Simulation summary

- V₃Nb₃Pt₂ [Pmm2, #25]: DFT-r2SCAN heat of formation -0.4 eV per atom
- BaTlSe6I [P-6m2]: SevenNet-0 (machine-learned potential) heat of formation -0.5 eV per atom
- CaMg₃Rh₄N₄ [I4/mmm, #139]: SevenNet-l3i5 (machine-learned potential) heat of formation -0.4 eV per atom
- BaSrHgP₂ [Cmc2₁, #36]: DFT (LDA) (remark: doubtful: it includes the strain energy of another functional's geometry) heat of formation -0.9 eV per atom
- Al3GaN2P2 [Cmm2]: PET-OMat-S (machine-learned potential) heat of formation -0.6 eV per atom
- Po₃TeSe₈ [C2, #5]: HSE06+D3(BJ) heat of formation 0.0 eV per atom
- Zn₂Sb₂O₇ [C2/c, #15]: DFT-PBEsol heat of formation -1.3 eV per atom
- Ba₃InO [Pm3̄m, #221]: DFT-PBEsol heat of formation -1.3 eV per atom